First-principles data

formula, symmetry, functional, bulk modulus [GPa]
TiPdGe, P21/m, r²SCAN, 165